DFT results

| Compound | Space group | Functional | Result |
|---|---|---|---|
| K4TlF5 | Immm | DFT (r2SCAN) | a-axis electron effective mass 0.33 m₀; electron effective mass along the b axis 6.8 m₀ |
| La2Mg12Ag5 | R-3m | DFT (r2SCAN) | intraband plasma frequency 3.40 eV; Fermi velocity v_F (rms) 4.40 ×10⁵ m/s; ρ_0 × λ 20.0 ×10⁻¹⁶ Ω m²; ω_p,min 3.19 eV; ω_p,max 3.78 eV; ρ_0λ along the best axis 16.5 ×10⁻¹⁶ Ω m² |
| ErTmO2Se | P2_1/m | DFT (r2SCAN) | electron density-of-states effective mass 1.3 m₀; conduction-band effective DOS at 300 K 3.7e+19 cm^-3; energy separation to the next conduction band 0.00 eV; effective mass of holes 0.81 m₀; valence-band density-of-states effective mass 2.6 m₀; N_V (300 K) 1.1e+20 cm^-3 |
| GaTiV2O6 | R3 | r2SCAN+U | electron band mass 6.10 m₀ |